DFT results

Within r2SCAN on r2SCAN+rVV10 geometries, an O atom (in O2; bonded to O, and to C of the surface) of reacted O2 (turned into CH3O2 (with CH3 from the slab, on Si)) on CH3-terminated amorphous SiO2 (4.1 Si-CH3 nm⁻²) (adsorbed at a surface density of 0.69 × 10¹⁴ per cm²) (remark: one small patch, and a learned potential made the glass; other products may be lower; less sure, as electrons probably drifted into a level that the hole pulls down) is found to have a Bader charge of O (with the core hole, counting its charge) of -0.33 e and an adsorbate's gain of Bader electrons with the core hole (which overstates the charge transfer) of 0.42. W on Hf's site next to interstitial O in monoclinic HfO2 [P21/c] (charge 0) was studied in r²SCAN, where its Bader charge of O (one atom 3.4 Å from the defect's centre) equals -1.27 e, its Bader charge of O (one atom 3.5 Å from the defect's centre) equals -1.29 e and its Bader charge of Hf (one atom 4.5 Å from the defect's centre) equals 2.66 e.